Calculated properties

compound & space group & system & functional & remark & result \\
\hline
fcc Ni & - & diffusion of the W(Ni)-Va(Ni) complex, path: the lowest for long-range travel & RPBE & this method missed its lab check & migration volume (positive if pressure raises the barrier) -0.6 Å^3; dE_m/dε for in-plane biaxial strain, (111) plane (ε > 0 in tension, min. over orientations) -6 meV/%; rate of change of the diffusion barrier with equibiaxial tensile strain in the (111) plane, highest value over orientations 24 meV/%; min. dE_m/dε over orientations (uniaxial stress ∥ [100], tensile ε > 0) -77 meV/%; maximum strain derivative of the migration barrier over orientations, uniaxial stress along [100] (tensile strain positive) 42 meV/% \\
pristine monoclinic HfO2(001) & - & surface Hf atom (bonded to 5 O, and to F and Xe of the adsorbate; 1.0 Å below the adsorbate-free surface's top heavy atom) beside reacted XeF2 (split into Xe (on Hf) and 2 × F (on Hf)), adsorption density 0.95 nm⁻² & HSE06 ΔSCF on r2SCAN+rVV10 geometries & its lab check passed, but had no case like this; the surface is metastable, as it has a lower form; other products may be lower; less sure for a transition metal in a compound & EB(Hf 4f7/2) − EB(substrate Hf 4f7/2) 0.27 eV \\
breaking of the Si-B bond in SiF3-BH3⁻ by HF2⁻ in aqueous solution, with the anion as a cluster model of boron-doped silicon & - & 1 M etchant, 3 more waters treated explicitly, associative channel & DLPNO-CCSD(T)/CBS//B3LYP-D4 plus ωB97M-V/SMD solvation & this method missed its lab check; continuum solvation is poor at so high a charge & ΔG‡(25 °C, largest rise from reactants or any earlier minimum) 111.7 kJ mol⁻¹; lg(k/s⁻¹) per bond from Eyring theory at 25 °C and c(etchant) = 1 mol/L -6.8 \\
Si4O5N2 with an amorphous structure & - & one Xe atom, at one cell's bottleneck, in a ring of 8 Si, 1 N and 7 O atoms, centred 1.84 Å from the nearest atom of the undisturbed glass, closest contact Xe to O 2.61 Å & rev-vdW-DF2 on r2SCAN+rVV10 geometries & not checked against measurements; a learned potential made the glass & activation energy for permeation, from the gas phase to the top of the easiest path through the glass 4.85 eV; diffusion energy barrier ΔE_diff (top of the easiest pathway through the glass, with the lowest-energy site as zero) 4.47 eV \\
ordered In0.75Al0.25As & P-43m, cubic & Mn at an interstitial site, atomically ordered alloy, growth limit most favourable to defect formation, manganese chemical potential of -0.33 eV measured from the element & r2SCAN+rVV10 with HSE06 band edges & a lower state may be missing; not checked against measurements & E_f(q = +2, EF = E_VBM) -0.27 eV; E_form (EF at midgap) 0.76 eV \\
five-coordinate site of α-AlF3(01-12) & - & ligand transfer F* + AlCl(CH3)2 → Cl* + AlF(CH3)2, which hands Cl to a top Al atom (originally bonded to 5 F; already with 1 Cl in place of as many F), surface area of 1.92 nm² per cell & RPBE//r2SCAN+rVV10 & r2SCAN+rVV10 missed its lab check on barriers; a lower path may exist; a more strongly bound state lies off this path; other bonds change too; the ligand ends on another atom; the products lie above the transition state; the saddle covers only part of the step; the saddle may be that of another motion & max_(i<j) (Ej − Ei) along the reaction path, including desorption 0.89 eV \\
monoclinic ZrO2 & P21/c & Sb on Zr's site, net spin 0 μB at charge +1 and 1 μB at charge 0 & DD-r2SCAN & one charge is never the lowest (negative U); such values missed their lab check & Franck–Condon relaxation energy in charge state +1 after a vertical transition from charge state 0 1.58 eV; S (q = +1, from the q = 0 geometry) 31; ħΩ (charge +1, +1/0 configuration coordinate) 47 meV; Franck–Condon relaxation energy in charge state 0 after a vertical transition from charge state +1 1.48 eV; S (q = 0, from the q = +1 geometry) 34; ħΩ (charge 0, +1/0 configuration coordinate) 39 meV \\
F on N's site with added H near the interface of Si3N4 on the polar faces of GaN & - & Si3N4/GaN interface 1, gallium-polar (0001) orientation of the GaN, 1.2 Å into the GaN & TASK & one site in one model; a metastable level in HSE06; includes a wider rearrangement of the stack; its rebonding leaves an atom further out short of a bond; the same calculation in HSE06 missed its lab check & thermodynamic charge transition level ε(0/-1) referenced to the GaN valence band maximum 3.00 eV \\
bare Ag(111) surface & - & ordered monolayer of the phosphonic acid C12H24F3O3P (R-PO(OH)2 → RPO3H* + ½ H2, R = 12,12,12-trifluorododecyl), packing density 3.47 molecules/nm², 1 per supercell & BEEF-vdW on rev-vdW-DF2 geometries & this kind of calculation missed its lab check; such changes were mostly too negative & coating-induced work function change 0.85 eV \\
(110)-oriented Si slab with one Si-H bond per top atom, to which 3.2 HCl per nm² is then added & - & recoil ejection of SiHCl2 from the surface, T = 0 K, supercell area 1.25 nm², outward normal recoil of the whole SiHCl2 species, with its Si atom 1.43 Å deeper than the topmost atom and 1 Si–Si bond to the surface & DFT (r2SCAN) & - & length of its Si-Si bond to the surface (before the kick) 2.34 Å; d_Si–H (intragroup, before kick) 1.47 angstrom; mean Si-Cl bond length within the group before the kick 2.05 angstrom; net charge of the group from Bader analysis before the impulse -0.22 e \\
TS2 of aqueous H3PO4 etching of the Zr-O bond in Zr(OSiH3)2(OH)-OSiH3, a cluster model of a Zr silicate & - & 3 further explicit waters, etchant at 1 mol/L, a path on which the metal first binds the new group; at this point: H transfer & B3LYP-D4/C-PCM & - & Zr(central)–O(leaving) bond length 2.246 angstrom; absolute value of the imaginary frequency 752 1/cm \\
reaction of the F⁻ anion with Si(OSiH3)F2–OSiH3 (model compound for SiO2) that cleaves the Si–O linkage in water & - & 1 M etchant, 2 more waters treated explicitly, associative channel & ωB97M-V/C-PCM//B3LYP-D4 & this method missed its lab check & Gibbs free energy of the product complex relative to the separated reactants at 25 °C -17.1 kJ mol⁻¹ \\
initially clean monoclinic WO3(001) with 1.8 O atoms per nm² replaced by S & - & surface area of 1.08 nm² per cell & r2SCAN+rVV10 & - & mean atoms-in-molecules (AIM) charge by Bader partitioning for added S with W coordination number 1 -0.50 e; average S-W distance for added S with 1 bonded W neighbors 2.119 angstrom \\
Ru & P63/mmc & ordered alloy with Ta on 1 of 16 Ru sites, neutral Ru15Ta cell of symmetry P-6m2, in tension along [0001], other stresses relaxed & DFT (r2SCAN) & run without spin, though a magnetic state lies lower at the highest stress & length of the most stretched Ru–Ru bond at 10% tensile strain 2.853 angstrom; length of the most stretched Ru–Ru bond at 11.2% tensile strain 2.935 angstrom; length of the most stretched Ru–Ru bond at 12.5% tensile strain 3.015 angstrom; length of the most stretched Ru–Ru bond at 15% tensile strain 3.140 angstrom \\
Sb2Te3 & R-3m, rhombohedral & tetradymite structure, tensile strain along [0001], remaining stress components zero & r2SCAN+rVV10 & this method missed its lab check & ideal tensile strength (first maximum of the true stress) 1.26 GPa; ideal strength to Young's modulus ratio 0.050 \\
vapor-phase exchange reaction [Co(acac)2] + SiCl4 → [Co(acac)Cl] + SiCl3OC(CH3)(CHC(CH3)(O)) & - & acac: acetylacetonate & transition-state theory with Eckart tunneling on PBE0-D3(BJ)//ωB97X-D3(BJ) & not checked against measurements & log10(k∞/cm³ molecule⁻¹ s⁻¹) at 100 °C -19.9; log10(k∞/cm³ molecule⁻¹ s⁻¹) at 200 °C -18.9; log10(k∞/cm³ molecule⁻¹ s⁻¹) at 300 °C -18.2; log10(k∞/cm³ molecule⁻¹ s⁻¹) at 400 °C -17.7 \\